Calculated properties

Within r²SCAN+rVV10, an M-phase (P21/c) HfO2 (-111) film with 6 layers of metal ions and vacuum on both sides (with 2 H2O taken up on each face, doped with 1 Al for Hf and 1 interstitial H per 44 Å² cell, dopants in the second cation layer) (remark: this method missed its lab check) is found to have a segregation energy from the film's middle (negative if favorable) of -0.125 eV per Al.
Within LDA on r²SCAN+rVV10 geometries, an unsupported 6-cation-layer (111) slab cleaved from ferroelectric o-ZrO2 (Pca21) (polar axis c, 1 OH⁻ on the positive face and 1 H⁺ on the negative face, with 2 Al for Zr and 1 O vacancy per 46 Å² cell, dopants in the outermost cation layer at the positive face) (remark: the same calculation in r2SCAN+rVV10 missed its lab check; includes a lasting rearrangement of the host) is found to have a segregation energy from the film's middle (negative if favorable) of -0.777 eV per Al.